Simulation summary

amorphous Y2O3 network, reaction Y-O + NH3 → Y-NH2 + H-O of one molecule with one Y-O bond, before exposure to the molecule, at one Y–O bond (2.19 Å) selected for a low-lying transition state, attacked Y with 6 O neighbours, leaving O with 3 Y neighbours at 113° and 124° to the bond
functional: r2SCAN+rVV10
remark: a learned potential made the glass
q_Bader(attacked Y): 2.19 e
leaving O Bader charge: -1.46 e